Computed values

| crystal | symmetry | case | method | remark | result | observed |
|---|---|---|---|---|---|---|
| MgK2Cl4 | I4/mmm, #139 | - | evGW0 | - | computed bandgap energy 8.67 eV | - |
| Cu2Ba2O3 | C2/m, #12 | nitrogen substituting for oxygen (NO) | the study of a defect (r2SCAN, against HSE06's band edges) | - | classical carrier capture barrier ΔE_b 1.68 eV; E_peak of the acceptor emission 1.75 eV; formation energy of the defect with the Fermi level at mid-gap, under growth conditions that favour it 2.64 eV | - |
| AuCa | P21/m, #11 | - | DFT (PBE) | - | net magnetic moment μ 0.00 μB per atom | - |
| ZnGe3AsF | Imma, #74 | - | hybrid DFT (HSE06) | - | computed bandgap energy 0.38 eV | - |
| SH/Si(111) | - | - | DFT (PBEsol) | counted from the hydrogen-terminated face | surface stress change -0.0129 N/m | - |
| C–Ge in Ga30In6N36 | - | - | HSE06 configuration-coordinate curves (equal parabolas), with PBE+U band edges corrected to HSE06 | - | classical barrier for hole capture 0.00864 eV | - |
| SmAlO3 (samarium aluminate) | R-3c, #167 | - | DFT (r2SCAN) | - | mass density 7.20 g/cm³; energy above the convex hull of competing phases -37 meV per atom | SmAlO3 (perovskite, Pnma): density 7.161 g/cm³ (from unit-cell volume) |
| Ni2TbGe2 | I4/mmm, #139 | - | DFT (r2SCAN) | - | heat of formation -0.73 eV atom⁻¹ | - |
| ZnTe grown at 420 °C (anion share 0.2) with As at a doping level of 10^17.4 cm⁻³ | - | - | VASP (PBEsol with hybrid band edges) | - | log10 of the hole concentration in cm⁻³ 17.32; log₁₀(compensating charge density/cm⁻³) 13.8; thermodynamic supersaturation -0.102 eV | - |
| MoS2: monolayer MoS2 with 1 C and 1 H added, and 3 S removed, structure 32b55a | - | - | DFT (r2SCAN) | - | energy relative to the initial configuration -0.51 eV | - |
| PtInSi | R-3m | - | DFT (r2SCAN) | - | mass density 9.97 g/cm³; cohesive energy 4.75 eV atom⁻¹; electronic DOS g(E_F) 0.30 per eV per atom | - |
| Tl PKA in GaP (ε = +1.5%) | - | - | VASP (LDA) | - | atomic displacement threshold energy (E_d) 13.1 eV; min. incident e⁻ energy for displacement 717 keV; energy stored in the Frenkel pair 6.28 eV; relaxation volume Ω_rel of the pair 0.366 Å3 | - |